Computed values

DFT (r2SCAN) run on orthorhombic Zn3CuSc3 (space group Imm2) finished: shortest Cu–Zn distance = 2.40 Å, dNN(Zn–Zn) = 2.53 Å, shortest Sc–Cu distance = 2.76 Å, shortest Sc–Zn distance = 2.83 Å
r2SCAN+U run on monoclinic CrCuLiF6 (space group C2/c) finished: shortest Cr–F distance = 1.88 Å, shortest Li–F distance = 1.90 Å, shortest Cu–F distance = 1.94 Å